r²SCAN predicts that Fe on Ga's site next to Sn on Ga's site in beta-Ga2O3 in C2/m has a donor level (0/+) above Ev of 2.79 eV.
r2SCAN+rVV10 with HSE06 band edges gives a vacancy on the F sublattice in BaMgBiF in P4/nmm a donor level (0/+) above Ev of 1.01 eV and a donor level (0/+) below Ec of 0.49 eV.